Calculated properties

2×2 adatom structure of clean Ge(111), reaction GaCl3(g) → GaCl2* + Cl* (dissociative adsorption; GaCl2 goes to the Ge rest atom and Cl to the Ge adatom) at an adatom and the nearest rest atom (bare Ge and bare Ge), periodic surface cell, 1.66 nm² by r²SCAN+rVV10 → length of the newly formed Ga-Ge bond in the product 2.40 Å, length of the newly formed Cl-Ge bond in the product 2.19 Å